{"compound": "Ca2NpVO6", "space_group": "P21/c", "method": "r2SCAN+U", "cell volume per atom [A^3/atom]": 13}
{"compound": "Rb2GeTe3O12", "space_group": "R-3m", "method": "r2SCAN", "cell volume per atom [A^3/atom]": 14}
{"compound": "CrAg3O6", "space_group": "Cmc21, no. 36", "method": "r2SCAN", "cell volume per atom [A^3/atom]": 14}
{"compound": "C19H19FeN", "space_group": "P21, no. 4", "method": "r2SCAN+rVV10", "cell volume per atom [A^3/atom]": 9}
{"compound": "Y2SiSe", "space_group": "C2/c, no. 15", "method": "r2SCAN", "cell volume per atom [A^3/atom]": 25}
{"compound": "GdNa2F6", "space_group": "P321, no. 150", "method": "r2SCAN", "cell volume per atom [A^3/atom]": 13}
{"compound": "AlRuCoSi", "space_group": "Pmmm, no. 47", "method": "r2SCAN", "cell volume per atom [A^3/atom]": 12}
{"compound": "PdTi2C", "space_group": "P63/mmc, no. 194", "method": "r2SCAN", "cell volume per atom [A^3/atom]": 13}
{"compound": "VRbFrS3", "space_group": "C2/m, no. 12", "method": "r2SCAN+rVV10", "cell volume per atom [A^3/atom]": 32}
{"compound": "AgBa2Si", "space_group": "Amm2, no. 38", "method": "r2SCAN", "cell volume per atom [A^3/atom]": 34}
{"compound": "NaY(NH2)4", "space_group": "Cc", "method": "r2SCAN", "cell volume per atom [A^3/atom]": 10}
{"compound": "Ra2N2I", "space_group": "C2/c, no. 15", "method": "r2SCAN+rVV10", "cell volume per atom [A^3/atom]": 29}
{"compound": "BaNi2N4", "space_group": "Cmmm", "method": "r2SCAN", "cell volume per atom [A^3/atom]": 15}
{"compound": "ScZnCsSe3", "space_group": "Cmcm, no. 63", "method": "r2SCAN+rVV10", "cell volume per atom [A^3/atom]": 27}
{"compound": "CrInLi2O4", "space_group": "I-4m2, no. 119", "method": "r2SCAN+U", "cell volume per atom [A^3/atom]": 10}
{"compound": "La2IrPt3Ga4", "space_group": "P-4m2", "method": "r2SCAN", "cell volume per atom [A^3/atom]": 19}
{"compound": "Ti2FePtSb2", "space_group": "I-42d", "method": "r2SCAN", "cell volume per atom [A^3/atom]": 18}
{"compound": "Sc3Zr2Co2", "space_group": "C2/m", "method": "r2SCAN", "cell volume per atom [A^3/atom]": 20}
{"compound": "ordered Hf2.5Zr2.5Sb3", "space_group": "Amm2, no. 38", "method": "r2SCAN", "cell volume per atom [A^3/atom]": 22}
{"compound": "CuN4O10", "space_group": "P21/m", "method": "r2SCAN+U+rVV10", "cell volume per atom [A^3/atom]": 12}
{"compound": "CrRhP", "space_group": "Pnma", "method": "r2SCAN", "cell volume per atom [A^3/atom]": 13}
{"compound": "Sr3RhAg2", "space_group": "Pnma", "method": "r2SCAN", "cell volume per atom [A^3/atom]": 30}
{"compound": "MnCoSb", "space_group": "P4/nmm", "method": "r2SCAN", "cell volume per atom [A^3/atom]": 17}
{"compound": "Y8GeSe3S3", "space_group": "R-3m, no. 166", "method": "r2SCAN", "cell volume per atom [A^3/atom]": 24}